Crystal  Space group  Case  Functional  Remark  Result
yttrium aluminium monoclinic (Y4Al2O9)  -  point defect Y_i, Δμ at the growth limit of lowest defect ΔHf  r2SCAN with HSE06 band edges  -  E_f(q = -3, EF = E_VBM) 23.49 eV
ilmenite CdSnO3  R-3  (10-14) surface, ending in O over 2 O  r2SCAN meta-GGA  -  surface formation energy 1.08 J/m²
SrBi2O6  P-31m  -  r2SCAN with HSE06 band edges  -  p-type doping limit above the VBM 1.86 eV; n-type doping limit below the CBM -1.26 eV
Ga3AlN4  Cm  point defect Ni_Ga, 2a site at (0, 0, 0)  r2SCAN with HSE06 band edges  further charges may be stable  number of unpaired spins in charge state +2 1; number of unpaired spins in charge state +1 2; number of unpaired spins in charge state 0 3; number of unpaired spins in charge state -1 2
NaCuZr2F11  P-1  (010) surface, ending in half a plane of CuF2 over F, from the bulk band edges  r2SCAN meta-GGA  -  ionization energy 7.72 eV
Sr3Al2As4  C2/c  (110)-oriented surface, AlAs-terminated, with Sr beneath  r2SCAN+rVV10  -  direction-averaged surface stress (tensile positive) 0.9 N/m
Ag2P2O7  C2/m  (11-1) surface, ending in O over O, from the bulk band edges  HSE06 hybrid DFT  -  EA 6.43 eV
Ca2Hf7O16  R-3  vanadium-on-hafnium substitution, 3a site at (0, 0, 0)  r2SCAN with HSE06 band edges  further charges may be stable  spectral width of the emission at T = 300 K (h⁺ capture, initial q = -1) 0.67 eV
zinc telluride  F-43m  nearest-neighbor P_Te–V_Te pair  r2SCAN meta-GGA  the host may rearrange around P_Te–v_Te(-1); P_Te–v_Te can rearrange into a lower defect; v_Te can rearrange into a lower defect  complex binding energy (> 0 is attractive) for P_Te⁻¹ + V_Te⁰ -> (P_Te-V_Te)⁻¹ 0.22 eV
FeRh4CuIn2  P4/mmm  neutral point defect V_In, Wyckoff position 1c at (0.5, 0.5, 0), In-rich limit  r2SCAN meta-GGA  ends as Rh on In's site beside a vacancy of Rh  formation energy before relaxation 4.12 eV; net moment change 1.3 Bohr magnetons
Sr3CaRhO6  R-3c  (02-21)-oriented surface, O-terminated, with SrCaO (out of SrCaO2) and O beneath, from the bulk band edges  HSE06 hybrid DFT  -  EA 2.68 eV
Ga2TiO5  Cmcm  (011) surface, ending in half a plane of O over GaTiO, from the bulk band edges  HSE06 hybrid DFT  -  EA 3.40 eV